Calculated properties

a (100)-oriented tetragonal Mg₆AuGa surface (space group I4/mmm) (9.8 Å thick film) was studied in HSE06, where its calculated bandgap energy equals 0.00 eV.
Within HSE06, a (110)-oriented tetragonal TiRuPtAl surface (space group P4mm) (11.1 Å thick film) is found to have a DOS near E_F (about ±0.2 eV) of 0.300 states/eV per atom.
RaS2 (space group C2/c) was studied in mTASK (remark: doubtful), where its harmonic mean of the directional hole effective masses equals 1.820 m0.
a (112̄0)-oriented hexagonal Ti₄SiC₂Sb surface (space group P6̄m2) (7.8 Å thick film) was studied in vdW-DF, where its DOS near E_F (about ±0.2 eV) equals 0.520 states/eV per atom.
Within HSE06, the point defect Hᵢ× in trigonal Sc₃Au₂CuZn₃ (space group P31m) (27-atom simulation cell, with respect to the elemental phases) (remark: doubtful: it includes the strain energy of another functional's geometry) is found to have a ΔE_f of -0.09 eV.
Na2ZrCl6 (space group R-3) was studied in rVV10, where its harmonic mean of the directional hole effective masses equals 1.094 m0, its modulus of rigidity (Hill average) equals 8.85 GPa, its Hill-averaged Young's modulus equals 22.43 GPa, its elastic stiffness c11 equals 36.41 GPa and its elastic stiffness c12 equals 13.02 GPa.
Within r²SCAN, a (110)-oriented tetragonal MgMo₄Ir₅ surface (space group P4/mmm) (3.9 Å thick film) is found to have a work function of 4.58 eV.
Within PBEsol, the point defect Mo_Cu× (next to 9 Al and 3 W) in trigonal WMoCu₂Al₈ (space group P312) (36-atom simulation cell, with respect to the elemental phases) is found to have a ΔE_f of -1.44 eV.